Calculated properties

1. 4H-SiC, Ca_C defect, polytype 4H, h site of the C sublattice, charge q = +2, relaxed geometry with off-site Ca, free-carrier scattering omitted, defect density 1e20/cm³: HSE06 (partly with r2SCAN force constants) + T-matrix and Boltzmann transport (remark: the same calculation in r2SCAN missed its lab check on dopants that give free carriers; rough, as its electronic state depends on the k-points) ⟨τ_ph-def⁻¹⟩ at 2 THz (mass difference only) 0.075 ns⁻¹, ⟨τ_ph-def⁻¹⟩ at 3 THz (mass difference only) 0.42 ns⁻¹, ⟨τ_ph-def⁻¹⟩ at 4 THz (mass difference only) 1.5 ns⁻¹, ⟨τ_ph-def⁻¹⟩ at 6 THz (mass difference only) 13 ns⁻¹, ⟨τ_ph-def⁻¹⟩ at 8 THz (mass difference only) 70 ns⁻¹, ⟨τ_ph-def⁻¹⟩ at 12 THz (mass difference only) 29 ns⁻¹
2. Pmc21 MgZnO2 doped with 2.6×10^21 cm^-3 H on O sites (6.25% substitution), ordered alloy, periodic array of neutral dopants, site beside 2 Mg and 2 Zn, at the undoped r2SCAN lattice, site symmetry m, no spin-orbit coupling: HSE06 on r2SCAN geometries (remark: not checked against measurements; another form is close in energy, and other methods may prefer it) number of conduction-band electrons per donor 1
3. diamond cubic Si (space group Fd-3m), (Al_Si + Pt_Si) complex, net spin moment: 1 μB for charge 0, 0 μB for charge -1: DFT (r2SCAN) (remark: the spin is unsure; such barriers missed their lab check, and real ones can be far lower) non-radiative electron-capture barrier by Marcus theory, starting from charge state 0 0.04 eV, nonradiative hole capture barrier in the Marcus approximation, charge state -1 before capture 0.25 eV
4. a-InGaO (In:Ga = 3:1), In atom (bonded to 6 O; 3.27 Å from the defect) at an O vacancy holding two H (charge +2; as one H on metal and a hydroxyl; the missing O was bonded to 2 In and 2 Ga; nearest metals Ga at 1.8 Å, In at 2.4 Å, Ga at 2.4 Å, In at 2.4 Å and Ga at 3.4 Å): HSE06 on r2SCAN geometries (remark: such values missed their lab check, which had only other elements; a learned potential made the glass) C_Q(¹¹⁵In) 273 MHz
5. gas-phase reaction [Sr(NEt2)2]2 → 2 Sr(NEt2)2: a collision-limit estimate on r2SCAN-D4//PBE0-D3(BJ) (remark: not checked against measurements) maximum possible log10 k∞ at 200 °C, k∞ in s⁻¹ -2.4, maximum possible log10 k∞ at 300 °C, k∞ in s⁻¹ 1.8, maximum possible log10 k∞ at 400 °C, k∞ in s⁻¹ 4.6
6. atomic O adlayer on the Si/Ti-terminated TiSi(210) surface, axes b < c < a, 10.3 O atoms/nm²: BEEF-vdW on rescaled rev-vdW-DF2 geometries (remark: the same calculation in rev-vdW-DF2 missed its lab check on pure metals) E_ads per O atom vs. gas-phase H2O − H2, negative when exothermic -1.30 eV
7. TaN (space group P-6m2), free-standing 1.3 nm thick (0001) film, 9 atomic layers, both faces Ta-terminated, with 6.7 Cl atoms/nm² adsorbed in an ordered layer on the top face, 300 K, current along [1-100]: PBEsol + non-self-consistent spin-orbit coupling on rescaled r2SCAN geometries (remark: not checked against measurements; a slightly lower magnetic state may exist; the adsorbed atoms are so close that they probably repel and overlap) ballistic-limit G/W (chemical potential shift Δμ = -0.2 eV) 6.02 G₀/nm, ballistic-limit G/W (chemical potential shift Δμ = -0.1 eV) 5.34 G₀/nm, ballistic-limit G/W (chemical potential shift Δμ = +0.1 eV) 3.33 G₀/nm, ballistic-limit G/W (chemical potential shift Δμ = +0.2 eV) 3.02 G₀/nm
8. a single Ti adatom on Pd(100): transition-state theory on PBEsol (remark: the same calculation in r2SCAN+rVV10 missed its lab check on barriers; the adatom is metastable, as it's lower once it enters or rearranges the surface) site-to-site jump frequency per path along the easiest direction at 25 °C 1.7e-10 s⁻¹, site-to-site jump frequency per path along the easiest direction at 100 °C 5.3e-06 s⁻¹, site-to-site jump frequency per path along the easiest direction at 250 °C 0.70 s⁻¹, site-to-site jump frequency per path along the easiest direction at 400 °C 490 s⁻¹